Calculated properties

formula & symmetry & system & theory & remark & result \\
\hline
In3Ga2Al2Sb7 (indium gallium aluminum antimonide) & R3m & - & LDA & doubtful: it includes the strain energy of another functional's geometry & ΔH_f -0.1 eV atom⁻¹ \\
InSc3Ag2 intermetallic & P4/mmm & - & LDA & - & average volume per atom 19 Å³/atom \\
SnHfO3 (tin hafnium oxide) & R3m & (0001) plane strained biaxially by -4.5%, remaining dimensions unchanged & DD-r2SCANH & - & calculated band-gap energy 4.1 eV \\
double perovskite La2FeCoO6 & R-3 & - & HISS & - & calculated band-gap energy 4.0 eV \\